Computed values

With DFT-HSE06, we obtain for Li incorporated on the Mg sublattice (LiMg) in MgZn7Se8 (F-43m) (ordered alloy, elemental reference states for all atomic chemical potentials) (remark: not checked against measurements) a formation energy with Fermi level in mid gap of 0.77 eV, a most stable charge with Fermi level in mid gap of -1 e, a formation energy with Fermi level at valence band top (charge +1) of 1.74 eV and a formation energy with Fermi level at valence band top (charge -1) of 2.02 eV.
Calculations on an O atom (bonded to 2 In and 1 Ga at 1.93 to 2.19 Å) in amorphous In-Ga-Zn-O (In:Ga:Zn = 3:1:1) (defect-free quenched configuration #7) with DFT-r2SCAN (remark: such values missed their lab check; a learned potential made the glass) yield a quadrupole coupling C_Q of ¹⁷O of 4.38 MHz and a field-gradient asymmetry η of 0.58.
With rev-vdW-DF2, we obtain for the band of the Si-O stretch of OH bonded to Si (mixed with the motion of the slab's own bonds; the higher in wavenumber of 2 such; 2 modes per cell) at the reacting site after the step O-SiMe3* + SiH2Cl2 → O-SiH2Cl* + SiMe3Cl (earlier: SiMe3(NMe2) binds at O-H and loses NMe2 as HNMe2) on α-cristobalite SiO2(101) slab bearing 4.9 single silanols (≡Si-OH) per square nanometer of surface (simulation cell of 1.6 nm²) (remark: such values missed their lab check in r2SCAN+rVV10; the product may have lower forms) a harmonic wavenumber (intensity-weighted mean) of 934 cm-1.
Calculations on Ag incorporated on the Hf sublattice (AgHf) in hafnium silicate (HfSiO4) (I41/amd) with DD-RSH-CAM yield an emission width at 300 K (hole capture at charge -3) of 0.72 eV.
Calculations on the reaction H2S → SH* + H* (dissociative adsorption) on unpassivated monoclinic WO3(001) surface (surface supercell of 1.08 nm²) with transition-state theory on HSE06-D3(BJ)//r²SCAN+rVV10 (remark: r2SCAN+rVV10 missed its lab check on barriers) yield a log10 of the rate of crossing the barrier in s⁻¹ (from the gas at 1 Torr, per free site, 200 °C) of -1.2, a log10 of the rate of crossing the barrier in s⁻¹ (from the gas at 1 Torr, per free site, 300 °C) of -0.7, a log10 of the rate of crossing the barrier in s⁻¹ (from the gas at 1 Torr, per free site, 400 °C) of -0.4, a log10 of the rate constant of crossing the barrier in s⁻¹ (from the adsorbed state, 100 °C) of -2.2, a log10 of the rate constant of crossing the barrier in s⁻¹ (from the adsorbed state, 200 °C) of 0.9 and a log10 of the rate constant of crossing the barrier in s⁻¹ (from the adsorbed state, 300 °C) of 2.8.
With DD-PBE0 on HSE06 geometries, we obtain for Li on Al's site next to Mg on Al's site in wurtzite AlN (P63mc) (charge 0, spin 3/2, about Cs symmetry, nucleus: N with 2 Al at 1.86 Å, 1 Li at 1.97 Å and 1 Mg at 2.08 Å, with the most spin) an isotropic ¹⁴N hyperfine coupling a of 6.01 MHz, an axial ¹⁴N hyperfine coupling b (A∥ = a + 2b) of 11.3 MHz, a quadrupole coupling eQVzz/h of ¹⁴N of 5.73 MHz and a net spin on the atom (in its Voronoi cell) of 0.752 electrons.
With LAK on r²SCAN geometries, we obtain for an O atom (bonded to 1 In and 2 Ga; 2.89 Å from the defect) at an O vacancy (charge 0; the missing O was bonded to 2 Ga; nearest metals Ga at 1.6 Å, Ga at 1.7 Å, Ga at 2.6 Å, In at 3.3 Å and In at 3.5 Å) in non-crystalline In-Ga oxide of metal composition In:Ga = 1:2 (remark: such values missed their lab check; a learned potential made the glass) a quadrupole coupling C_Q of ¹⁷O of 4.78 MHz.
Calculations on the ligand transfer O* + CF4 → O-CF3* + F*, which hands F to a top Hf atom (originally bonded to 5 O) on bare amorphous HfO2 (1.19 nm² cell) with r²SCAN+rVV10 (remark: one patch of a glass that a learned potential made) yield a Bader charge of the reacting O atom at the transition state of -1.29 e, a Bader charge of the reacting Hf atom at the transition state of 2.74 e, a Bader charge of the reacting C atom at the transition state of 2.55 e and a Bader charge of the reacting F atom at the transition state of -0.67 e.
With r²SCAN ΔSCF, we obtain for an O atom (neighbours In at 2.03 Å (which has 5 O), In at 2.08 Å (3 O), In at 2.09 Å (5 O); 2.55 Å from the defect) at an O vacancy (charge 0; the missing O was bonded to 3 In; nearest metals In at 1.5 Å, In at 2.2 Å, In at 2.6 Å, In at 3.5 Å and Zn at 3.5 Å) in amorphous In-Ga-Zn-O (In:Ga:Zn = 5:1:6) (remark: not checked against measurements; a learned potential made the glass; includes a lasting rearrangement of the glass) a core-level O 1s binding-energy shift (relative to its element's mean in the defect-free film) of -0.32 eV.
Calculations on Ag at an interstitial site (Ag_{i}) in LiNbO3-type lithium tantalate with DFT-HSE06 (remark: a lower state may be missing; a less sure level; a charge may not be stable; the guest may have taken a host atom's site; this method missed its lab check on levels) yield an emission width at 300 K (electron capture at charge +2) of 0.75 eV.
Calculations on the gas-phase dissociative ionization e⁻ + NiCp(OH) → Ni(OH)⁺ + Cp + 2 e⁻ with CCSD(T)//ωB97X-D3(BJ) (remark: not checked against measurements) yield a thermochemical threshold energy at 0 K of 12.27 eV.
With r²SCAN+rVV10//rev-vdW-DF2, we obtain for the dissociation of adsorbed Ta(CH3)3Cl2 into adsorbed Ta(CH3)2Cl2 and CH3 on Si-terminated TaSi2(10-12) with 6.5 preadsorbed I atoms per nm² (A = 1.53 nm²) (remark: the same calculation in rev-vdW-DF2 missed its lab check on clean surfaces' barriers; the surface itself rearranges; the layer rearranges into a higher form than its reference, and a lower one may exist; the search may have missed a lower arrangement of the layer; only an estimate, as no saddle converged) an energy of the transition state relative to the gas-phase reactant of 1.28 eV.